First-principles data

When the gas-phase oxidative addition Rh(EtCp)(CO) + HF → RhH(EtCp)F(CO) is calculated with transition-state theory with Eckart tunneling on ωB97M-V//ωB97X-D3(BJ) (remark: this method missed its lab check on rates; may be far slower at low pressure), the common logarithm of the limiting high-pressure reaction probability per collision at 100 °C is -6.0, the common logarithm of the limiting high-pressure reaction probability per collision at 200 °C is -5.7, the common logarithm of the limiting high-pressure reaction probability per collision at 300 °C is -5.5 and the common logarithm of the limiting high-pressure reaction probability per collision at 400 °C is -5.3.